Calculated properties

α-quartz SiO2, Tc dopant on a Si site (Tc_Si), charge 0, spin 1/2, about C2 symmetry, nucleus: O with 1 Si at 1.62 Å and 1 Tc at 1.85 Å, 1.85 Å from the atom with the most spin, mean of 2 alike
functional: hybrid DFT (HSE06)
remark: the ground state is unsure
isotropic part of the ¹⁷O hyperfine tensor: -1.30 MHz
anisotropic ¹⁷O hyperfine coupling constant b (A∥ = a + 2b): -9.88 MHz
¹⁷O CQ: -4.28 MHz
η: 0.39
spin-up minus spin-down electron count in the atom's Voronoi cell: 0.056 electrons
integrated p spin density inside the atomic PAW sphere: 0.034 electrons

MgO in No. 225, Cd dopant on a Mg site (Cd_Mg), charge +1, spin 1/2, about D2h symmetry, nucleus: O with 5 Mg at 2.09 to 2.15 Å and 1 Cd at 2.17 Å, 3.04 Å from the atom with the most spin, mean of 2 alike
functional: DD-PBE0 on HSE06 geometries
isotropic part of the ¹⁷O hyperfine tensor: -23.1 MHz
anisotropic ¹⁷O hyperfine coupling constant b (A∥ = a + 2b): -28.1 MHz
¹⁷O CQ: -4.54 MHz
spin-up minus spin-down electron count in the atom's Voronoi cell: 0.165 electrons

α-quartz GeO2, F dopant on an O site paired with a Ge vacancy (F_O–V_Ge), charge 0, spin 1/2, about C1 symmetry, nucleus: O with 1 O at 1.45 Å and 1 Ge at 1.81 Å, part of the defect, 2.86 Å from the atom with the most spin
functional: r2SCAN on HSE06 geometries
remark: in a test radical the isotropic part was over 25% off the all-electron value
isotropic part of the ¹⁷O hyperfine tensor: -10.7 MHz
anisotropic ¹⁷O hyperfine coupling constant b (A∥ = a + 2b): -5.46 MHz

A-type La2O3, Ge dopant on a La site (Ge_La), charge -2, spin 1/2, about C1 symmetry, nucleus: O with 3 La at 2.24 to 2.33 Å, 2.66 Å from the atom with the most spin
functional: PBEsol on HSE06 geometries
remark: this charge is never the stable one
isotropic part of the ¹⁷O hyperfine tensor: -6.17 MHz
anisotropic ¹⁷O hyperfine coupling constant b (A∥ = a + 2b): -5.31 MHz
¹⁷O CQ: -1.36 MHz
spin-up minus spin-down electron count in the atom's Voronoi cell: 0.050 electrons